Calculated properties

* Ag2AlAsS4 (P1): HISS orientationally averaged effective hole mass (harmonic average) 1.060 m_e, arithmetic mean of the Voigt and Reuss shear moduli 12.96 GPa, polycrystalline Young's modulus (Hill) 33.83 GPa, ν_H 0.305, isotropic aggregate V_P 3.317 km s⁻¹, polycrystalline shear wave velocity 1.757 km s⁻¹
* SrHOI (#186): GGA-PBEsol orientationally averaged effective hole mass (harmonic average) 0.797 m_e, arithmetic mean of the Voigt and Reuss shear moduli 13.51 GPa, polycrystalline Young's modulus (Hill) 35.76 GPa, elastic stiffness constant C11 60.71 GPa, elastic stiffness constant C12 27.32 GPa